RPBE on rescaled r2SCAN geometries run on tetragonal TiAl₃ [I4/mmm], unsupported Ø 1.33 nm nanowire with [110] axial orientation, made, D0₂₂ structure, 48 atoms per repeat, Al₃₆Ti₁₂ finished: largest local magnetic moment on any atom = 1.04 μB, minimum local magnetic moment (negative if antiparallel to the largest) = -0.03 μB, Σμ_i over all atoms in the 48-atom cell = 2.88 μB
PBEsol on rescaled r2SCAN geometries run on orthorhombic ZrSi₂ [Cmcm], unsupported Ø 0.93 nm nanowire with [100] axial orientation, made, 15 atoms per unit cell, composition Zr₅Si₁₀ (remark: partly reconstructed from the ideal cut; its moments gain little, and may vanish with more k-points) finished: largest local magnetic moment on any atom = 0.15 μB, minimum local magnetic moment (negative if antiparallel to the largest) = 0.00 μB, Σμ_i over all atoms in the 15-atom cell = 0.48 μB
r2SCAN run on TaN [P-6m2], free-standing 0.72 nm thick (0001) film, 5 atomic layers, both faces Ta-terminated, with 6.7 F atoms/nm² adsorbed in an ordered layer on the top face (remark: magnetic here, unlike the bulk, perhaps spuriously; functionals differ widely on its moments; not relaxed again in its lowest spin state; another spin state competes) finished: largest local magnetic moment on any atom = 0.17 μB, minimum local magnetic moment (negative if antiparallel to the largest) = 0.00 μB, Σμ_i over all atoms in the 11-atom cell = 0.36 μB
r2SCAN run on Rh [Fm-3m], free-standing 0.98 nm diameter [100] nanowire, 21 atoms per repeat (remark: magnetic here, unlike the bulk, perhaps spuriously; functionals differ widely on its moments; another spin state competes) finished: largest local magnetic moment on any atom = 0.94 μB, minimum local magnetic moment (negative if antiparallel to the largest) = 0.15 μB, Σμ_i over all atoms in the 21-atom cell = 13.33 μB
PBEsol run on cubic Fe [Im3̄m], decohesion at a (100) layer of aluminum atoms substituting for iron, aluminum sheet concentration 3.22/nm², equivalent to 1 in every 4 primitive planar cells, neutral supercell, split at an interlayer distance of 1.39 Å finished: largest local moment μ_max in the unrelaxed, widely separated halves = 2.90 μB
r2SCAN run on Hf [P63/mmc], cleavage on the (11-20) plane, cut between atomic planes 1.60 Å apart (remark: r2SCAN probably overstates the clean faces' magnetism) finished: largest site magnetic moment with the two halves pulled rigidly apart by 1.05 Å = 0.12 μB, largest site magnetic moment with the two halves pulled rigidly apart by 1.4 Å = 0.20 μB, largest site magnetic moment with the two halves pulled rigidly apart by 1.9 Å = 0.30 μB, largest site magnetic moment with the two halves pulled rigidly apart by 2.6 Å = 0.32 μB, largest site magnetic moment with the two halves pulled rigidly apart by 3.6 Å = 0.29 μB, largest local moment μ_max in the unrelaxed, widely separated halves = 0.29 μB
r2SCAN run on cubic HfN [Fm3̄m], isolated 1.75 nm thick (110) slab, 11-atomic-layer-thick film (remark: magnetic here, unlike the bulk, perhaps spuriously) finished: largest local magnetic moment on any atom = 0.37 μB, minimum local magnetic moment (negative if antiparallel to the largest) = -0.02 μB, Σμ_i over all atoms in the 22-atom cell = 0.73 μB